DFT results

With PBEsol, we obtain for the band of the antisymmetric deformation of CH3 bonded to N (mixed with the umbrella of CH3 bonded to N; 12 modes per cell) at the reacting site after the step C-H* + Hf(NMe2)4 → C-Hf(NMe2)3* + HNMe2 on H-terminated diamond(111) (one H per surface C atom) (0.9 nm² cell) (remark: the product may have lower forms) a harmonic wavenumber (intensity-weighted mean) of 1408 cm-1.
With transition-state theory on r2SCAN+rVV10 with PBEsol's prefactor, we obtain for a lone Al adatom on stepped Pt(111) at the B step (triangular microfacet) (remark: this method missed its lab check on barriers; the slab's magnetism may be an artefact; the prefactor is assumed, and may be tenfold off) a rate per path of descending the step by exchange (25 °C) of 1.1e+07 s⁻¹, a rate per path of descending the step by exchange (100 °C) of 1.4e+08 s⁻¹, a rate per path of descending the step by exchange (250 °C) of 2.8e+09 s⁻¹ and a rate per path of descending the step by exchange (400 °C) of 1.4e+10 s⁻¹.
Calculations on a Cl atom (bonded to Al, and to Hf of the surface) of intact adsorbed AlCl3 on fluorinated monoclinic HfO2(-111), with 18.3 F per nm² (coverage 0.76 per nm²) with r2SCAN+rVV10 (remark: the surface is metastable, as it has a lower form; a bond of the surface opens) yield a bond length Cl-Al of 2.26 Å, a bond length Cl-Hf (to the surface) of 2.59 Å and a height above the adsorbate-free surface's top heavy atom of 1.3 Å.
With r2SCAN, we obtain for the Ge_Al–V_Al center in alpha-Al2O3 (in its lowest form at each charge) (remark: the supercell may bias an open shell's anisotropy; not checked against measurements) a slope of the formation energy with tensile biaxial strain in the (001) plane (charge -1, Fermi level at the valence band top) of -103 meV/%, a slope of the formation energy with tensile strain under uniaxial stress along [100] (charge -1, Fermi level at the valence band top, minimum over orientations) of -46 meV/% and a slope of the formation energy with tensile strain under uniaxial stress along [100] (charge -1, Fermi level at the valence band top, maximum over orientations) of -25 meV/%.
With detailed balance with unit sticking on rev-vdW-DF2, we obtain for Cu(P(CH3)3)Cp adsorbed on Al/Cu-terminated η2-CuAl(001) (axes b < c < a) (remark: this method missed its lab check on binding energies) a log10 of the desorption rate constant in s⁻¹ (200 °C) of -1.5, a log10 of the desorption rate constant in s⁻¹ (300 °C) of 1.9 and a log10 of the desorption rate constant in s⁻¹ (400 °C) of 4.2.
Calculations on the dissociation of adsorbed H2O to adsorbed OH and H on Ir(211) with 1.6 preadsorbed acetylacetonate ligands per nm² (1.82 nm² cell, acac: acetylacetonate) with harmonic transition-state theory on r2SCAN+rVV10//rev-vdW-DF2 (remark: the same calculation in rev-vdW-DF2 missed its lab check on clean surfaces' barriers; the layer rearranges into a lower form than its reference; the layer has a lower arrangement that the search missed; counts from the reactant's rearranged layer; the top may be too high, as its layer is in a higher form than the reactant's; the search may have missed a lower arrangement of the layer) yield a log10 of the forward rate constant in s⁻¹ (200 °C) of 6.4, a log10 of the forward rate constant in s⁻¹ (300 °C) of 7.6 and a log10 of the forward rate constant in s⁻¹ (400 °C) of 8.4.
With RPBE + defect scattering theory, we obtain for the N_i–V_Al center in orthorhombic HfAl [Cmcm] (in a hole beside the vacant site) (remark: not checked against measurements) a residual resistivity in the dilute limit (averaged over directions) of 31.4 μΩ cm per at.%.
Calculations on Be on Ga's site next to Sn on Ga's site in wurtzite GaN [P63mc] (charge 0, atom: Sn with 4 N at 2.03 to 2.08 Å, part of the defect) with r2SCAN ΔSCF (remark: such values missed their lab check, which had only other elements) yield a core-level Sn 3d binding-energy shift (relative to Sn on Ga's site at charge +1) of -0.48 eV, an initial-state part of the Sn 3d shift (relative to Sn on Ga's site at charge +1) of -0.49 eV and a final-state (screening) part of the Sn 3d shift (relative to Sn on Ga's site at charge +1) of 0.01 eV.
With transition-state theory on r2SCAN+rVV10, we obtain for a single W adatom on Al(111) with Mn in a quarter of its top layer (remark: not checked against measurements; the adatom is metastable, as it's lower once it enters or rearranges the surface; the adatom is partly embedded, or the surface buckles under it; the added element's arrangement is assumed; the prefactor is assumed, and may be tenfold off) a rate per path of exchange with a surface atom (25 °C) of 9.9e+06 s⁻¹, a rate per path of exchange with a surface atom (100 °C) of 1.8e+08 s⁻¹, a rate per path of exchange with a surface atom (250 °C) of 5.4e+09 s⁻¹ and a rate per path of exchange with a surface atom (400 °C) of 3.8e+10 s⁻¹.
Calculations on Si-doped BP (F-43m, 6.7×10²⁰ cm⁻³, 1.56% of P sites substituted) (periodic array of neutral dopants, at the undoped r2SCAN lattice, no spin-orbit coupling) with TASK on r2SCAN geometries (remark: the same calculation in HSE06 missed its lab check) yield an optical effective mass (undoped host with as many holes in rigid bands) of 0.354 m_e and a unscreened plasma energy (undoped host with as many holes in rigid bands) of 1.62 eV.
With HSE06 on r2SCAN+rVV10 geometries, we obtain for rock-salt Al0.75Sc0.25N co-doped with 2.08 at.% Mg and 2.08 at.% Hf (cation basis) (stress-free, one quasi-random Al34Sc12HfMgN48 cell) (remark: not checked against measurements) a highest filled level relative to the wurtzite phase's (aligned at the anions) of 1.01 eV and a lowest empty level relative to the wurtzite phase's (aligned at the anions) of -0.95 eV.
Calculations on MgZnO2 (Pmc21) with Si on 3.12% of the Mg sites (6.6×10²⁰ cm⁻³) (ordered alloy, periodic array of neutral dopants, at the undoped r2SCAN lattice, no spin-orbit coupling) with LAK on r2SCAN geometries (remark: not checked against measurements) yield a Fermi level above the conduction band edge (undoped host with as many electrons in rigid bands) of 1.084 eV and a density of states at the Fermi level (undoped host with as many electrons in rigid bands) of 2.3e+21 per eV per cm³.